Calculated properties

## β-V2O5 (space group P21/m)
a fit to the RPA's screening (on r2SCAN's bands) results
inverse range of the screening: 1.37 Å⁻¹